{"compound": "a-Si3N4 with 4.3 NH2/nm² and 4.3 NH/nm²", "system": "reaction [C3H6Cl2Si]H* + RuO4 → [C3H6Cl2Si]ORuO2(OH)* at a full inhibitor layer of trichloro(propyl)silane (bound by Si(nPr)Cl3 + H* → SiC3H7Cl2* + HCl; 2.6 per nm²), 1.16 nm² cell", "method": "optB88-vdW//r²SCAN+rVV10", "remark": "not checked against measurements; its edge-sharing tetrahedra may be unusually reactive; one patch of a glass that a learned potential made; the slab has a lower form", "ETS relative to the separated reactants [eV]": 0.66, "activation energy Ea referenced to the adsorbed state [eV]": 1.19, "reaction energy to the adsorbed products, relative to the separated reactants [eV]": -0.77}
{"compound": "gaseous triphenylbismuth (BiPh3)", "system": "C atom (bonded to 2 C and Bi; one of 3 alike), isolated molecule", "method": "PBEsol ΔSCF on r²SCAN+rVV10 geometries", "remark": "its lab check passed, but lacked some of these elements", "C 1s core ionization energy (vacuum-level reference, calibrated using one measured peak) [eV]": 289.44, "C 1s binding energy shift relative to C bonded to 4 H in gas-phase CH4 [eV]": -1.40}